1. uncovered (110) face of molybdenum, band of the skeletal bend at N bonded to two C and two Mo (mixed with the rock of CH3 bonded to N; symmetric Mo-N stretch of N bonded to two C and two Mo; one mode per cell) at the reacting site before the step NMe2* → NMe* + CH3* (earlier: NMe2 is adsorbed alone), 1.1 nm² surface cell: r²SCAN+rVV10 share of the named motion in the band 49 %
2. clean (0001) face of α-phase Al2O3, band of the rock of CH3 bonded to Si (mixed with the antisymmetric Si-C stretch of CH3 bonded to Si; the 2nd highest in wavenumber of 3 such; 2 modes per cell) at the reacting site after the step SiMe3(NMe2) → SiMe3* + NMe2*, 1.4 nm² surface cell: r²SCAN+rVV10 (remark: other bonds also changed, which the equation doesn't show; the product may have lower forms) share of the named motion in the band 52 %
3. α-cristobalite SiO2(101) with 4.9 single silanols per nm², band of the torsion of OH bonded to Si (mixed with the bend of OH bonded to Al; one mode per cell) at the reacting site before the step Al-O-H* + Hf(NMe2)4 → Al-O-Hf(NMe2)3* + HNMe2 (earlier: AlMe3 monomer binds at O-H and loses Me as CH4, then H2O replaces the grafted group's Me with OH, releasing CH4 (twice)), 1.6 nm² cell: r²SCAN+rVV10 share of the named motion in the band 65 %
4. uncovered (111) face of aluminum, band of the bend of CH bonded to two C and Ru (mixed with the C-C stretch of CH bonded to two C and Ru; the 4th highest in wavenumber of 6 such; 2 modes per cell) at the reacting site after the step RuCp2 → Ru(C5H5)* + C5H5*, 1.1 nm² surface cell: r²SCAN+rVV10 (remark: the product may have lower forms) share of the named motion in the band 50 %
5. H/Si(001)-(2×1) (fully covered apart from the reacting sites), band of the rock of SiH3 bonded to Si (2 modes per cell) at the reacting site after the step Si2H6(g) → SiH3* + SiH3* (at the two atoms of one dimer (bare Si and bare C)), 2.4 nm² surface cell: r²SCAN+rVV10 (remark: the product may have lower forms) share of the named motion in the band 73 %
6. uncovered (111) face of iridium, band of the scissor of CH2 bonded to C and Ir (one mode per cell) at the reacting site after the step ZnEt2 → ZnEt* + Et*, 1.0 nm² surface cell: r²SCAN+rVV10 (remark: noisy force constants; the product may have lower forms) share of the named motion in the band 74 %
7. amorphous InGaZnO4 surface with 6.9 OH groups per nm², band of the skeletal bend at C bonded to three C and N (mixed with the rock of CH3 bonded to C; the highest in wavenumber of 3 such; one mode per cell) at the reacting site before the step O-H* + O-SiH2(NHtBu)* → (O)2SiH2* + tBuNH2 (earlier: SiH2(NHtBu)2 binds at O-H and loses NHtBu as tBuNH2), 1.2 nm² surface cell: r²SCAN+rVV10 (remark: one small patch, and a learned potential made the glass) share of the named motion in the band 38 %
8. β-Si3N4(0001) with 6.0 NH2 and 6.0 NH per nm², band of the skeletal bend at Si bonded to C, N and two O (mixed with the skeletal bend at CH bonded to two C; the 3rd highest in wavenumber of 3 such; one mode per cell) at the reacting site after the step N-H* + SiPh(OMe)3 → N-SiPh(OMe)2* + MeOH, 1.5 nm² cell: r²SCAN+rVV10 (remark: the product may have lower forms; less sure, as it couples to atoms that were held) share of the named motion in the band 36 %
9. ruthenium(0001) carrying a quarter monolayer of oxygen in hcp hollows, (2×2), band of the umbrella of CH3 bonded to N (mixed with the antisymmetric deformation of CH3 bonded to N; one mode per cell) at the reacting site after the step SiMe3(NMe2) → SiMe3* + NMe2*, 1.0 nm² surface cell: r²SCAN+rVV10 (remark: the product may have lower forms) share of the named motion in the band 75 %
10. bare AlN(10-10), band of the antisymmetric Si-C stretch of CH3 bonded to Si (mixed with the rock of CH3 bonded to Si; one mode per cell) at the reacting site after the step SiMe3(NMe2) → SiMe3* + NMe2*, 0.9 nm² cell: r²SCAN+rVV10 (remark: the product may have lower forms) share of the named motion in the band 58 %
11. (001) facet of monoclinic HfO2 hydroxylated to 7.6 bridging OH sites per nm², band of the antisymmetric Hf-O stretch of OH bonded to three Hf (mixed with the antisymmetric Hf-O stretch of OH bonded to two Hf; one mode per cell) at the reacting site after the step O-H* + HfCl4 → O-HfCl3* + HCl, 1.1 nm² surface cell: r²SCAN+rVV10 (remark: the product may have lower forms; less sure, as it couples to atoms that were held) share of the named motion in the band 44 %